Computed values

With r2SCAN, we obtain for AgAl3 [Pm-3m] (remark: doubtful: it includes the strain energy of another functional's geometry) a ΔH_mix from the Fm-3m end members Al and Ag of 70.44 meV/atom.